Simulation summary

We ran r²SCAN on a Ho1 Mn2(101̄0) slab [No. 194] and found that its surface energy per unit area is 1.3 J m⁻².